Task: estimate the SevenNet-l3i5 (machine-learned potential) result for KMgAuSe2 (P2/c).
Answer: volume 28.9 Å³ per atom

Q: What does r2SCAN meta-GGA give for TaPt3Zn2 (P4/mmm, tetragonal) (in the VPt3Zn2 lattice)?
A: The wavenumber of the lowest-lying optical phonon at the Brillouin zone centre (negative if imaginary) is 66.00 cm⁻¹.

Q: What does PET-MAD-S 1.6 (machine-learned potential) give for InGa2P2As (I-4m2)?
A: The wavenumber of the lowest-lying optical phonon at the Brillouin zone centre (negative if imaginary) is 73.72 cm⁻¹, the mean κ_lat (T = 300 K) is 30.93 W m-1 K-1, the 300 K lattice thermal conductivity (LTC) transverse to the c axis is 33.70 W m-1 K-1 and the mean κ_lat of the monoisotopic crystal at T = 300 K is 31.54 W m-1 K-1.

Q: What does MS0 give for BaSr2CaS4 (Cmmm, orthorhombic)?
A: The harmonic mean of the directional hole effective masses is 0.609 m₀ and the energy relative to the composition-weighted average of Sr3CaS4 and Ba3CaS4 in their Cmmm forms is -2.410 meV per atom.

Q: What does GAM give for InGa3AsBi3 (Amm2, orthorhombic)?
A: The volume is 35.2 Å³ per atom.

Task: estimate the HISS+SOC result for NbBSe (R-3m, rhombohedral) (+1.5% uniaxial deformation along [1-100]).
Answer: D(E) averaged from about 0.2 eV below to about 0.2 eV above EF 0.152 states/eV per atom

Task: estimate the DFT (PBEsol) result for Ba4SbCl5 (Immm, orthorhombic) (remark: doubtful).
Answer: static dielectric constant ε0 9.8

Task: estimate the DD-r²SCANH result for BaClBr (Pnma, orthorhombic).
Answer: theoretical Eg (direct) 7.696 eV

Q: What does r2SCAN meta-GGA give for BeZnSi2SbP3 (P1, triclinic)?
A: The compression modulus is 84 GPa.

Task: estimate the HISS result for Ga4Al3P4As3 (R3m, rhombohedral).
Answer: theoretical Eg (direct) 2.436 eV

Task: estimate the WC result for Hf4C2AsTe (P-6m2, hexagonal).
Answer: D(E) averaged from about 0.2 eV below to about 0.2 eV above EF 0.306 states/eV per atom

Task: estimate the HSE06 hybrid DFT result for PbZn4SeTe4 (I4/mmm).
Answer: E_f -0.30 eV/atom

Task: estimate the PBEsol+U result for KZn2BO3Br2 (R32, rhombohedral) (remark: doubtful).
Answer: harmonic mean of the directional hole effective masses 2.164 m₀

Q: What does WC give for Ta3HfC4 (Pmmm, orthorhombic)?
A: The volume is 11.3 Å³ per atom.

Task: estimate the HSE06 hybrid DFT result for SrO3 (Aea2).
Answer: theoretical electronic band gap 4.42 eV

Task: estimate the SCAN+rVV10 result for KInO2 (R-3m, rhombohedral).
Answer: volume 14.3 Å³ per atom

Task: estimate the HSE06 hybrid DFT result for Zr2OS (P6_3/mmc, hexagonal) (remark: doubtful: it includes the strain energy of another functional's geometry).
Answer: E_f -1.97 eV/atom

Q: What does DFT (PBEsol) give for Ga5AlN6 (P3m1, trigonal)?
A: The volume is 11.2 Å³ per atom.

Task: estimate the OFR2 result for Ta3Sb2 (R-3m, rhombohedral).
Answer: volume 20.9 Å³ per atom

Task: estimate the DFT (PBEsol) result for AuB (I4/mmm, tetragonal).
Answer: D(E) averaged from about 0.2 eV below to about 0.2 eV above EF 0.257 states/eV per atom, ⟨vF⟩ 10.26 10⁵ m/s, ħω_p (directional average) 7.205 eV, in-plane Drude plasma frequency 8.130 eV, Drude plasma energy ħω_p along the c axis 4.853 eV and direction-averaged ρλ 9.928 10⁻¹⁶ Ω m²

Q: What does DFT (PBEsol) give for MgCd5S6 (Cm, monoclinic) ((010) plane strained biaxially by -2.4%)?
A: The volume is 23.8 Å³ per atom.

Task: estimate the AM05 result for La3FeRu2Co6 (C2/m, monoclinic).
Answer: D(E) averaged from about 0.4 eV below to about 0.4 eV above EF 1.168 states/eV per atom, spin polarization ratio near the Fermi energy -33.73 % and largest atomic spin magnetic moment 2.227 μB

Task: estimate the DFT (PBEsol) result for Ti2FeB6 (R-3m, rhombohedral).
Answer: C13 117.5 GPa, C33 402.4 GPa, C44 183.0 GPa, largest atomic spin magnetic moment 1.865 μB, ν_VRH 0.185 and aggregate compressional wave velocity VP 10.28 km s⁻¹

Task: estimate the DFT (PBEsol) result for Ag2PbTiS2Se2 (C2, monoclinic) (in the Ag2PbSnS2Se2 lattice).
Answer: mean nearest-neighbor separation 2.450 angstrom and average distance from the Ti site to its 4 nearest neighbors 2.353 angstrom

Task: estimate the sX-LDA result for aluminium monosulfide (AlS) (P6_3/mmc, hexagonal) (remark: without LO-TO splitting).
Answer: top zone-centre optical mode 515 cm⁻¹

Task: estimate the HSE06 hybrid DFT result for GeSiCSn (P3m1, trigonal) (at p = 5 GPa).
Answer: theoretical electronic band gap 0.00 eV

Task: estimate the r2SCAN meta-GGA result for Rb2PdTe2 (Immm, orthorhombic).
Answer: max. Γ phonon freq. (computed cell) 190.6 cm⁻¹

Q: What does HISS give for CdZn3Se3Te (R3m)?
A: The θD from the mean sound velocity is 245.4 K.

Task: estimate the WC result for Sn8PbGe (P4/m).
Answer: theoretical electronic band gap 0.00 eV

Task: estimate the r2SCAN meta-GGA result for NbV2C (Cmcm).
Answer: room-temperature resistivity 16.2 micro-ohm cm

Task: estimate the vdW-DF-cx result for Li2YAlSeS3 (Pm).
Answer: volume 18.8 Å³ per atom

Q: What does r2SCAN meta-GGA give for Au2B (Pnnm, orthorhombic) (in the Pt2B lattice)?
A: The D(E) averaged from about 0.2 eV below to about 0.2 eV above EF is 0.437 states/eV per atom.